Calculated properties

Calculations on the vacancy-mediated Ti self-diffusion jump in Al2Ti [#65] (initial and final sites 2.99 Å apart, fractional Δr = (0.5, 0.19, 0), lattice parameter a smaller than b) with PBEsol (remark: not checked against measurements; not relaxed in its magnetic state) yield a migration barrier of 2.40 eV. With PBE0-D3(BJ)//ωB97X-D3(BJ), we obtain for the gas-phase dissociative ionization e⁻ + GeCl3(OMe) → GeCl2(OMe) + Cl⁺ + 2 e⁻ (remark: not checked against measurements) a thermochemical threshold E_th(0 K) of 16.78 eV. Calculations on monoclinic (P21/c) Hf0.5Zr0.5O2 with La on 6.25% of the cation sites, Sc on 6.25% of the cation sites and compensating vacancies on 3.12% of the O sites (stress-free, one quasi-random Hf14Zr14La2Sc2O62 cell) with LDA (remark: not checked against measurements; the polar phase is strongly distorted) yield a relative energy with respect to the ferroelectric Pca2_1 phase of -13.4 meV per formula unit. Calculations on the cleavage of the Si–O bond by aqueous HF2⁻ in the Si(OSiH3)F2-OSiH3 cluster model of SiO2 (3 extra explicit H2O, [etchant] = 1 M, second alternative to the lowest path found, associative) with LC-ωPBE-D3(BJ)/SMD//B3LYP-D4 (remark: this method missed its lab check) yield a Δ‡G at 25 °C (greatest increase from the reactants or any preceding local minimum) of 37.9 kJ mol⁻¹.